compound & space group & method & result \\
\hline
SrRh2PdGa4 & R-3m & DFT (r2SCAN) & mean atoms-in-molecules (AIM) basin volume for Sr 20.4 Å^3; mean atoms-in-molecules (AIM) basin volume for Rh 20.7 Å^3; mean atoms-in-molecules (AIM) basin volume for Pd 15.7 Å^3; mean atoms-in-molecules (AIM) basin volume for Ga 16.8 Å^3 \\
BaPdScSe3 & P21/m & r2SCAN+rVV10 & mean atoms-in-molecules (AIM) basin volume for Ba 26.4 Å^3; mean atoms-in-molecules (AIM) basin volume for Pd 18.8 Å^3; mean atoms-in-molecules (AIM) basin volume for Sc 10.8 Å^3; mean atoms-in-molecules (AIM) basin volume for Se 31.4 Å^3 \\